Computed values

RhPd5 (#123), (110) surface plane, film thickness 3.9 Å by hybrid DFT (HSE06) (remark: doubtful) => DOS within ~0.2 eV of EF 0.904 states/eV per atom
Mg3PtPd2Ga3 (#189), (10-10) surface plane, film thickness 12.0 Å by DFT-PBEsol (remark: doubtful) => DOS within ~0.2 eV of EF 0.430 states/eV per atom